Simulation summary

With r²SCAN+U, we obtain for Cs2TlCrF6 (Fm-3m) a sizes of spin moments (with spin-orbit coupling, Cr) of 2.42 μB.
Calculations on Cm(SO₄)(OH) (P2₁/c, #14) with r²SCAN yield a sizes of spin moments (with spin-orbit coupling, Cm) of 6.30 μB.
With r²SCAN+U, we obtain for Cr1 O6 Pu1 Rb1 (P2₁, #4) a sizes of spin moments (with spin-orbit coupling, Pu) of 2.27 μB.
With r²SCAN, we obtain for Ir2 Ni1 V1 (R3̄m, #166) a sizes of spin moments (with spin-orbit coupling, Ni) of 0.28 μB and a net spin moment (with spin-orbit coupling) of 0.24 μB per formula unit.
With r²SCAN, we obtain for Cr2 Pt4 Rh3 (C2/m, #12) a sizes of spin moments (with spin-orbit coupling, Cr) of 2.90 μB.
Calculations on WCrPt6 (P4/mmm) with r²SCAN yield a sizes of spin moments (with spin-orbit coupling, W) of 0.32 μB, a sizes of spin moments (with spin-orbit coupling, Cr) of 3.47 μB and a net spin moment (with spin-orbit coupling) of 4.22 μB per formula unit.
With r²SCAN+U, we obtain for Cu1 O9 Sb2 Sr3 (C2/m, #12) a sizes of spin moments (with spin-orbit coupling, Cu) of 0.75 μB.
Calculations on Mn2 Pt5 Zn1 (Pbam, #55) with r²SCAN yield a sizes of spin moments (with spin-orbit coupling, Mn) of 4.04 μB, a sizes of spin moments (with spin-orbit coupling, Pt) of 0.16 μB and a net spin moment (with spin-orbit coupling) of 8.83 μB per formula unit.
Calculations on Cu1 Na2 O6 Pt2 (C2/m, #12) with r²SCAN+U yield a sizes of spin moments (with spin-orbit coupling, Cu) of 0.70 μB.
Calculations on BaLa2Sb2 (P4/mbm) with r²SCAN+rVV10 yield a sizes of spin moments (with spin-orbit coupling, La) of 0.15 μB.
With r²SCAN+U+rVV10, we obtain for Br8 Co2 Sb1 (C2/m, #12) a sizes of spin moments (with spin-orbit coupling, Co) of 2.56 μB.
Calculations on Cr1 Se3 Sn1 (R3̄, #148) with r²SCAN yield a sizes of spin moments (with spin-orbit coupling, Cr) of 2.79 μB and a net spin moment (with spin-orbit coupling) of 2.42 μB per formula unit.
With r²SCAN, we obtain for Cr1 Ge1 Ta1 (Pnma, #62) a sizes of spin moments (with spin-orbit coupling, Ta) of 0.16 μB and a sizes of spin moments (with spin-orbit coupling, Cr) of 2.56 μB.
With r²SCAN+rVV10, we obtain for Au2 Cs1 I8 U1 (C2/m, #12) a sizes of spin moments (with spin-orbit coupling, U) of 1.37 μB.
Calculations on H2 P1 Pu1 Tc1 (Cmcm, #63) with r²SCAN yield a sizes of spin moments (with spin-orbit coupling, Pu) of 3.98 μB and a net spin moment (with spin-orbit coupling) of 4.57 μB per formula unit.
Calculations on Ba1 Co1 Np1 O5 (C2/c, #15) with r²SCAN+U yield a sizes of spin moments (with spin-orbit coupling, Co) of 2.47 μB, a sizes of spin moments (with spin-orbit coupling, Np) of 1.02 μB and a net spin moment (with spin-orbit coupling) of 3.94 μB per formula unit.